Experiment gives Bi (R-3m) a work function of 4.31 eV (298 K, photoelectric). We ran revPBE on the Bi-I (0001) surface (15.5 Å thick film) and found that its work function Φ is 3.97 eV.
When a nanosheet of NbSeTe (space group P63mc) (1-layer slab) is calculated with rev-vdW-DF2, the density of states within about 0.2 eV of the Fermi energy is 1.049 states/eV per atom.